α-cristobalite SiO2(101) with 4.9 Si-CH3 per nm² and adsorbed SiH3(NiPr2), coverage 0.61 × 10¹⁴ cm⁻², molecular state | r2SCAN+rVV10 | shortest nonbonded Si···H distance between adsorbate Si and surface H: 2.90 Å
Si(100)-(2×1) with one H on each dimer atom and adsorbed SiF4, coverage 0.85 × 10¹⁴ cm⁻², molecular state | r2SCAN+rVV10 | shortest nonbonded Si···H distance between adsorbate Si and surface H: 2.99 Å | largest Δd(Si-F) on adsorption: 0.005 Å